DFT results

When yttrium oxide iodide (YOI) in P4/nmm, tetragonal is calculated with r2SCAN+D4, the calculated band gap is 3.9 eV.